Crystal & Symmetry & System & Method & Result \\
\hline
CaLa2Mg & P4mm & on the lattice of CaLa2Zn & WC & density of states within about 0.2 eV of the Fermi level 1.176 states/eV per atom; mean Fermi velocity 2.805 10⁵ m/s \\
orthorhombic WMoRhRu & Pmmm & - & GAM & density of states within about 0.2 eV of the Fermi level 0.829 states/eV per atom; mean Fermi velocity 5.249 10⁵ m/s; Drude plasma energy (mean over directions) 7.114 eV; resistivity times mean free path, ρλ (mean over directions) 6.190 10⁻¹⁶ Ω m² \\
hexagonal CoMoN2 & P63mc & - & HSE06 & density of states within about 0.2 eV of the Fermi level 0.097 states/eV per atom; spin polarisation near the Fermi level -40.83 %; largest spin moment on one atom 2.379 μB \\
VRu3 & Pmm2 & - & r2SCAN & density of states within about 0.2 eV of the Fermi level 0.921 states/eV per atom; mean Fermi velocity 3.458 10⁵ m/s; Drude plasma energy (mean over directions) 5.518 eV; resistivity times mean free path, ρλ (mean over directions) 7.800 10⁻¹⁶ Ω m² \\
hexagonal Ag3Si & P63/mmc & - & HSE06 & density of states within about 0.2 eV of the Fermi level 0.223 states/eV per atom \\
WNbSiN & Pmm2 & - & AM05 & density of states within about 0.2 eV of the Fermi level 0.389 states/eV per atom; mean Fermi velocity 4.692 10⁵ m/s \\
cubic YScZnNi & F-43m & - & LDA & density of states within about 0.2 eV of the Fermi level 0.618 states/eV per atom; mean Fermi velocity 4.003 10⁵ m/s \\
hexagonal YRh3Sn2 & P6mm & - & LDA & density of states within about 0.2 eV of the Fermi level 0.271 states/eV per atom \\
CaPdZnGa2 & I-4m2 & - & r2SCAN-L & density of states within about 0.2 eV of the Fermi level 0.469 states/eV per atom \\
Sn7C & Pm & +5.4% shear strain between [001] and [010] & OFR2 & density of states within about 0.2 eV of the Fermi level 0.233 states/eV per atom \\
tetragonal Y2Sc2Sn2N & I4/mmm & - & PBEsol & density of states within about 0.2 eV of the Fermi level 0.886 states/eV per atom; shear modulus (Hill average) 50.45 GPa; Young's modulus (Hill average) 127.0 GPa; elastic constant C11 171.1 GPa; elastic constant C12 55.73 GPa; elastic constant C13 42.43 GPa \\
monoclinic Ba3LaO4 & C2/m & - & HSE06 & density of states within about 0.2 eV of the Fermi level 0.213 states/eV per atom; shear modulus (Hill average) 43.31 GPa; Young's modulus (Hill average) 110.5 GPa; Poisson's ratio (Hill average) 0.276; longitudinal speed of sound in a polycrystal 4.659 km/s; transverse speed of sound in a polycrystal 2.592 km/s \\
orthorhombic IrPdO4 & Cmmm & (001) in-plane biaxial strain of +1.5% & r2SCAN & density of states within about 0.2 eV of the Fermi level 0.331 states/eV per atom; spin polarisation near the Fermi level 0.17 %; largest spin moment on one atom 0.510 μB; energy relative to the unstrained cell 5.292 meV/atom; mean in-plane stress, positive in tension 5.067 GPa \\
rhombohedral CuAl4Si & R-3m & cell parameters taken from PtAl4Si & SCAN & density of states within about 0.2 eV of the Fermi level 0.305 states/eV per atom \\
kotulskite (palladium monotelluride) & P63/mmc & (10-10) in-plane biaxial strain of +2.4% & r2SCAN & density of states within about 0.2 eV of the Fermi level 0.511 states/eV per atom; mean Fermi velocity 5.634 10⁵ m/s; Drude plasma energy (mean over directions) 5.566 eV; resistivity times mean free path, ρλ (mean over directions) 11.80 10⁻¹⁶ Ω m²; energy relative to the unstrained cell 7.100 meV/atom; mean in-plane stress, positive in tension 2.158 GPa \\
EuGe2-type barium silicide & - & - & HSE06 & density of states within about 0.2 eV of the Fermi level 0.203 states/eV per atom; mean Fermi velocity 6.221 10⁵ m/s \\
rhombohedral Hf2VMo2 & R-3m & - & r2SCAN & density of states within about 0.2 eV of the Fermi level 1.035 states/eV per atom \\
rhombohedral ordered Sn0.4Ge0.2Si0.4 & R-3m & +1.6% biaxial strain parallel to (0001), zero out-of-plane strain & mBEEF & density of states within about 0.2 eV of the Fermi level 0.063 states/eV per atom \\
rhombohedral MgCu2Zn2O5 & R3m & cell parameters taken from MgCd2Zn2O5 & PBEsol & density of states within about 0.2 eV of the Fermi level 0.723 states/eV per atom \\
orthorhombic WRu3N4 & Pmm2 & - & r2SCAN & density of states within about 0.2 eV of the Fermi level 0.598 states/eV per atom \\
Hf2GaN & P63/mmc & - & GAM & density of states within about 0.2 eV of the Fermi level 0.329 states/eV per atom \\
cubic PdSi2 & Fm-3m & - & LDA & density of states within about 0.2 eV of the Fermi level 0.302 states/eV per atom; mean Fermi velocity 7.731 10⁵ m/s \\
monoclinic Mo3S5Se & Cm & - & SCAN+rVV10 & density of states within about 0.2 eV of the Fermi level 0.410 states/eV per atom \\
Ti3RePt2 & P4/mmm & - & HISS & density of states within about 0.2 eV of the Fermi level 0.580 states/eV per atom \\